Computed values

r2SCAN+rVV10 predicts that an unsupported 8-cation-layer Hf0.5Zr0.5O2 (001) slab cleaved from the tetragonal P42/nmc phase (indexed on a 3.6 × 3.6 × 5.2 Å cell, Hf and Zr in alternate planes, with 2 H2O taken up on each face per 26 Å² cell) (remark: not checked against measurements; it may have no barrier to the lower form; sensitive to the arrangement of H; only metastable) has a mean bond length of O bound to 3 cations (at the face with the higher vacuum level) of 2.12 Å, a mean Bader charge of O bound to 3 cations (at the face with the higher vacuum level) of -1.33 e, a mean bond length of O bound to 4 cations (at the face with the higher vacuum level) of 2.19 Å, a mean Bader charge of O bound to 4 cations (at the face with the higher vacuum level) of -1.33 e, a mean bond length of OH bound to 2 cations (at the face with the higher vacuum level) of 2.21 Å and a mean Bader charge of OH bound to 2 cations (at the face with the higher vacuum level) of -0.68 e.
LAK on r2SCAN geometries gives an O atom (bonded to 1 In, 1 Ga and 2 Zn; 3.27 Å from the defect) at interstitial H (charge +1; as a hydroxyl; nearest metals Ga at 2.5 Å, Ga at 2.5 Å, Zn at 2.9 Å, In at 3.0 Å and In at 4.0 Å) in amorphous multicomponent oxide with In, Ga and Zn cations in a mole ratio of 1:2:1 (remark: such values missed their lab check; a learned potential made the glass; includes a lasting rearrangement of the glass) a quadrupole coupling C_Q of ¹⁷O of 1.30 MHz.
harmonic transition-state theory on optB88-vdW//rev-vdW-DF2 gives the reaction Al(acac)* → Al* + acac* on Al-terminated NiAl(100) (acac: acetylacetonate) (remark: the same calculation in rev-vdW-DF2 missed its lab check on barriers; DFT didn't follow the whole path) a log10 of the forward rate constant in s⁻¹ (200 °C) of 9.5, a log10 of the forward rate constant in s⁻¹ (300 °C) of 10.1, a log10 of the forward rate constant in s⁻¹ (400 °C) of 10.6 and a log10 of the backward rate constant in s⁻¹ (300 °C, per site at unit coverages) of 4.2.
r²SCAN predicts that a Zn atom (bonded to 4 O; 2.42 Å from the defect) at interstitial H (charge -1; as a hydroxyl; nearest metals Zn at 2.4 Å, Zn at 2.4 Å, Zn at 2.4 Å, Zn at 2.4 Å and In at 2.5 Å) in amorphous In-Zn oxide (In:Zn = 1:2) (remark: not checked against measurements; a learned potential made the glass; it may ionize in a larger cell; metals trap two of the electrons, and in HSE06 such forms are almost never as stable as charge +1; without the cell's charged background, about 0.2 eV higher per unit of positive charge; with the core hole its sign may differ) has an initial-state Zn 1s binding-energy shift (relative to its element's mean in the defect-free film) of -0.24 eV and an initial-state Zn 1s binding-energy shift (relative to the same atom without the defect) of 0.19 eV.
r2SCAN on HSE06 geometries gives C on Si's site next to interstitial C in 4H-SiC in P63mc (4H polytype, charge +1, spin 1/2, on the quasi-cubic site of Si, about Cs symmetry, nucleus: C with 1 C at 1.47 Å and 3 Si at 1.90 to 2.02 Å, 2.34 Å from the atom with the most spin) a net spin on the atom (in its Voronoi cell) of 0.043 electrons.
r²SCAN gives cleavage fracture on a (100) plane decorated with Ta_Mo substitutional defects in Mo in Im-3m (2.52 Ta per nm² or 1 per 4 primitive cells of the plane, neutral cell, cut between atomic planes 1.58 Å apart) (remark: may be of another magnetic state; r2SCAN probably overstates the clean faces' magnetism) a traction (at a rigid opening of 2.2 Å) of 12.5 GPa.
r2SCAN ΔSCF on r2SCAN+rVV10 geometries gives an O atom (in C13H17O4Zr; bonded to 2 O) of the adsorbed product of the step O-Zr(MeCp)2(OMe)* + O3 → O-Zr(MeCp)(OMe)(MeCpO3)* (earlier: Zr(MeCp)2Me(OMe) binds at O-H and loses Me as CH4) on α-cristobalite SiO2(101) with 4.9 single silanols per nm² (coverage 0.61 per nm²) (remark: its lab check passed, but had no case like this; the product may have lower forms; less sure, as electrons probably drifted into a level that the hole pulls down) a core-level O 1s binding energy (from the vacuum level of the adsorbate-free surface, calibrated to one measured line) of 540.35 eV, a core-level O 1s binding-energy shift (relative to the substrate's own line) of 2.38 eV and a final-state (screening) part of the O 1s shift (relative to the substrate's own line) of -0.89 eV.
rev-vdW-DF2 predicts that Ni(Me-amd)2 adsorbed on Ni/Si-terminated NiSi(111) precovered with 2.6 N(CH3)2 per nm² (1.54 nm² cell, Me-amd: N,N'-dimethylacetamidinate) (remark: the surface itself rearranges; a bond is so stretched that an adsorbate may be little more than its pieces; the layer rearranges into a higher form than its reference, and a lower one may exist) has a Ni-N bond length within the adsorbate of 1.90 Å.
r2SCAN-D4/SMD//B3LYP-D4 gives the Si–H bond-breaking reaction of the model silicon cluster Si(SiH3)3-H with OH⁻ in water (1 further explicit water, etchant at 1 mol/L, an alternative to the lowest path found, associative path) (remark: this method missed its lab check; with so few waters the barrier may be far off) a Gibbs energy barrier at 25 °C (largest rise from the reactants or any minimum reached first) of 49.1 kJ/mol.
GGA-PBEsol gives the band of the N-H stretch of hydrogen-bonded NH2 bonded to Si (the lower in wavenumber of 2 such; one mode per cell) at the reacting site after the step N-HfCl(NH2)2* + NH3 → N-Hf(NH2)3* + HCl (earlier: HfCl4 binds at N-H and loses Cl as HCl, then NH3 replaces the grafted group's Cl with NH2, releasing HCl (twice)) on β-Si3N4(0001) surface terminated with 6.0 NH2 and 6.0 NH per nm² (1.5 nm² cell) (remark: the product may have lower forms) a mean length of the stretching bonds of 1.046 Å.
r2SCAN+rVV10//rev-vdW-DF2 gives H adatom on the Si-terminated (011) facet of RhSi in the MnP structure type, with lattice parameters b < a < c and 18.9 F atoms per nm² preadsorbed (1.58 nm² cell) (remark: the same calculation in rev-vdW-DF2 missed its lab check on clean surfaces; the surface itself rearranges; the layer rearranges into a lower form than its reference; an adsorbed state may be short-lived; may include a further rebuilding of the surface) a formation energy (against H2(g)) of 1.36 eV and a change in adsorption energy from the clean surface (positive if weaker) of 1.73 eV.
PBEsol on r2SCAN geometries gives an extra Bi atom in porous organosilicate glass (SiCOH) with two methyl groups to three Si (mean over cells' lowest sites) (remark: not checked against measurements; the glass is a bond-switching model) a transition level above valence band (+2/+1) of 0.68 eV, a transition level above valence band (+1/0) of 2.61 eV and a transition level above valence band (0/-1) of 4.03 eV.
PBEsol ΔSCF on r2SCAN+rVV10 geometries predicts that a surface N atom (bonded to 5 Ti, and to Ta of the adsorbate; 0.1 Å above the adsorbate-free surface's top heavy atom) beside intact adsorbed TaF5 on bare TiN (100) substrate (coverage 0.86 per nm²) (remark: its lab check passed, but had no case like this) has a core-level N 1s binding energy (from the Fermi level, calibrated to one measured line) of 397.83 eV and a core-level N 1s binding-energy shift (relative to the substrate's own line) of 0.40 eV.
a mean-field microkinetic model on RPBE//rev-vdW-DF2 (worse than guessing on published processes) gives Pt(CH3)2(CO)2 + O3 + H2 thermal ALD of Pt on an Pt(111) substrate, reactants dosed in the order listed (doses: 10 Pa for 2 s then 100 Pa for 10 s then 100 Pa for 10 s, with 5 s purges) (remark: this model missed its lab check; the model has no sink for the precursor's carbon, so any that stays limits growth; saturation is unsure, as dense layers rebuild the surface; self-limited growth, with solid C favoured; the outcome rests on a by-product's vapour pressure, which is very unsure) a net Pt growth per cycle (100 °C) of 2.9 atoms/nm².
r2SCAN-D4//ωB97X-D3(BJ) predicts that gaseous PtCl4 (name: platinum tetrachloride) (remark: not checked against measurements; this method's vertical and adiabatic electronic energies are in an impossible order, so at least one is poor) has a vertical ionization energy of 10.18 eV.
GGA-PBEsol gives the wurtzite polymorph of GaN with As substituting for 4.17 of every 100 anions (stress-free, Ga48N46As2 cell) (remark: not checked against measurements) an electromechanical coupling kt² of 1.5 %.